{"formula": "trigonal Mg6Pd10Ag", "sg": "P-31m", "xc": "r²SCAN", "interband part of Im ε(ω) at a photon energy of 0.5 eV": 56, "interband part of Im ε(ω) at a photon energy of 0.75 eV": 47, "interband part of Im ε(ω) at a photon energy of 1 eV": 31, "interband part of Im ε(ω) at a photon energy of 1.25 eV": 26, "interband part of Im ε(ω) at a photon energy of 1.5 eV": 19, "interband part of Im ε(ω) at a photon energy of 2 eV": 14}
{"formula": "tetragonal SrRhPdSi2", "sg": "I-4m2", "xc": "r²SCAN", "interband part of Im ε(ω) at a photon energy of 3 eV": 8.6, "interband part of Im ε(ω) at a photon energy of 5 eV": 4.6}
{"formula": "Ru2NiSi", "sg": "P4/mmm", "xc": "r²SCAN", "interband part of Im ε(ω) at a photon energy of 0.5 eV": 63, "interband part of Im ε(ω) at a photon energy of 0.75 eV": 60, "interband part of Im ε(ω) at a photon energy of 1 eV": 40, "interband part of Im ε(ω) at a photon energy of 1.25 eV": 32, "interband part of Im ε(ω) at a photon energy of 1.5 eV": 30, "interband part of Im ε(ω) at a photon energy of 2 eV": 23}
{"formula": "hexagonal Mo4ZnGeC2", "sg": "P-6m2", "xc": "r²SCAN", "interband part of Im ε(ω) at a photon energy of 0.5 eV": 33, "interband part of Im ε(ω) at a photon energy of 0.75 eV": 38, "interband part of Im ε(ω) at a photon energy of 1 eV": 39, "interband part of Im ε(ω) at a photon energy of 1.25 eV": 35, "interband part of Im ε(ω) at a photon energy of 1.5 eV": 30, "interband part of Im ε(ω) at a photon energy of 2 eV": 21}
{"formula": "tetragonal Ca2Ag3Ga4Al", "sg": "P-4m2", "xc": "r²SCAN", "interband part of Im ε(ω) at a photon energy of 0.5 eV": 84, "interband part of Im ε(ω) at a photon energy of 0.75 eV": 48, "interband part of Im ε(ω) at a photon energy of 1 eV": 23, "interband part of Im ε(ω) at a photon energy of 1.25 eV": 15, "interband part of Im ε(ω) at a photon energy of 1.5 eV": 13, "interband part of Im ε(ω) at a photon energy of 2 eV": 9.5}
{"formula": "Mg3Zn2", "sg": "P42/mnm", "xc": "r²SCAN", "interband part of Im ε(ω) at a photon energy of 3 eV": 6.0, "interband part of Im ε(ω) at a photon energy of 5 eV": 1.2}
{"formula": "orthorhombic CaAgZn", "sg": "Imm2", "xc": "r²SCAN", "interband part of Im ε(ω) at a photon energy of 0.5 eV": 63, "interband part of Im ε(ω) at a photon energy of 0.75 eV": 44, "interband part of Im ε(ω) at a photon energy of 1 eV": 29, "interband part of Im ε(ω) at a photon energy of 1.25 eV": 23, "interband part of Im ε(ω) at a photon energy of 1.5 eV": 23, "interband part of Im ε(ω) at a photon energy of 2 eV": 14}
{"formula": "orthorhombic Ba3RhZn", "sg": "Pmmn", "xc": "r2SCAN+rVV10", "interband part of Im ε(ω) at a photon energy of 0.5 eV": 47, "interband part of Im ε(ω) at a photon energy of 0.75 eV": 30, "interband part of Im ε(ω) at a photon energy of 1 eV": 19, "interband part of Im ε(ω) at a photon energy of 1.25 eV": 21, "interband part of Im ε(ω) at a photon energy of 1.5 eV": 18, "interband part of Im ε(ω) at a photon energy of 2 eV": 15}
{"formula": "rhombohedral Li2CuAl2", "sg": "R-3m", "xc": "r²SCAN", "interband part of Im ε(ω) at a photon energy of 0.5 eV": 6.5, "interband part of Im ε(ω) at a photon energy of 0.75 eV": 2.3, "interband part of Im ε(ω) at a photon energy of 1 eV": 2.7, "interband part of Im ε(ω) at a photon energy of 1.25 eV": 4.4, "interband part of Im ε(ω) at a photon energy of 1.5 eV": 6.8, "interband part of Im ε(ω) at a photon energy of 2 eV": 22}
{"formula": "hexagonal Zr2Ni3Ge", "sg": "P63/mmc", "xc": "r²SCAN", "interband part of Im ε(ω) at a photon energy of 0.5 eV": 82, "interband part of Im ε(ω) at a photon energy of 0.75 eV": 56, "interband part of Im ε(ω) at a photon energy of 1 eV": 50, "interband part of Im ε(ω) at a photon energy of 1.25 eV": 29, "interband part of Im ε(ω) at a photon energy of 1.5 eV": 31, "interband part of Im ε(ω) at a photon energy of 2 eV": 25}
{"formula": "TiPd4Zn2Sn", "sg": "P4/mmm", "xc": "r²SCAN", "interband part of Im ε(ω) at a photon energy of 0.5 eV": 38, "interband part of Im ε(ω) at a photon energy of 0.75 eV": 28, "interband part of Im ε(ω) at a photon energy of 1 eV": 23, "interband part of Im ε(ω) at a photon energy of 1.25 eV": 20, "interband part of Im ε(ω) at a photon energy of 1.5 eV": 23, "interband part of Im ε(ω) at a photon energy of 2 eV": 23}
{"formula": "rhombohedral Y8Ge3Te5", "sg": "R-3m", "xc": "r2SCAN+rVV10", "interband part of Im ε(ω) at a photon energy of 0.5 eV": 5.9, "interband part of Im ε(ω) at a photon energy of 0.75 eV": 1.2, "interband part of Im ε(ω) at a photon energy of 1 eV": 1.3, "interband part of Im ε(ω) at a photon energy of 1.25 eV": 5.0, "interband part of Im ε(ω) at a photon energy of 1.5 eV": 8.8, "interband part of Im ε(ω) at a photon energy of 2 eV": 11}
{"formula": "YAg3Zn", "sg": "P21/m", "xc": "r²SCAN", "interband part of Im ε(ω) at a photon energy of 0.5 eV": 94, "interband part of Im ε(ω) at a photon energy of 0.75 eV": 84, "interband part of Im ε(ω) at a photon energy of 1 eV": 62, "interband part of Im ε(ω) at a photon energy of 1.25 eV": 48, "interband part of Im ε(ω) at a photon energy of 1.5 eV": 34, "interband part of Im ε(ω) at a photon energy of 2 eV": 15}
{"formula": "LaCr2C2", "sg": "I4/mmm", "xc": "r²SCAN", "interband part of Im ε(ω) at a photon energy of 0.5 eV": 32, "interband part of Im ε(ω) at a photon energy of 0.75 eV": 41, "interband part of Im ε(ω) at a photon energy of 1 eV": 38, "interband part of Im ε(ω) at a photon energy of 1.25 eV": 32, "interband part of Im ε(ω) at a photon energy of 1.5 eV": 27, "interband part of Im ε(ω) at a photon energy of 2 eV": 17}
{"formula": "Hf4AlGe", "sg": "P4/mcc", "xc": "r²SCAN", "interband part of Im ε(ω) at a photon energy of 3 eV": 13, "interband part of Im ε(ω) at a photon energy of 5 eV": 8.2}
{"formula": "tetragonal Ta4Nb4Rh", "sg": "I4/mmm", "xc": "r²SCAN", "interband part of Im ε(ω) at a photon energy of 3 eV": 17, "interband part of Im ε(ω) at a photon energy of 5 eV": 16}